First-principles data

Sn2GeSe6, ultrathin sheet, in-plane ε_xx = ε_yy = +3% / PET-OMat-S (machine-learned potential) / lowest optical phonon at the zone centre (negative if imaginary): 53.19 cm⁻¹
CdBe4S5 in R3m / PET-MAD-S 1.6 (machine-learned potential) / lowest optical phonon at the zone centre (negative if imaginary): 51.11 cm⁻¹
KNa2SbBr6 in P4/m / PET-MAD-S 1.6 (machine-learned potential) / lowest optical phonon at the zone centre (negative if imaginary): -88.21 cm⁻¹
Ag3Cu2AuSn2 in R3m / MACE-MPA-0 (machine-learned potential) / lowest optical phonon at the zone centre (negative if imaginary): 18.00 cm⁻¹